When AgNi2VS4 [P-42m, no. 111] (uniaxial [110] strain of +1.2%) is calculated with DFT (LDA), the net moment is 0.2 μB per atom.

We ran DFT-r2SCAN on Ta2Ru2IrCo3 [C2/m, no. 12] and found that its calculated band gap is 0.0 eV.

When Pt2RhCu3 [P4/mmm, no. 123] is calculated with DFT-HSE06, the volume is 13 Å³ per atom.

When Ca2PtSe [P4/mmm, no. 123] is calculated with DFT-PBEsol, the bulk modulus is 55 GPa.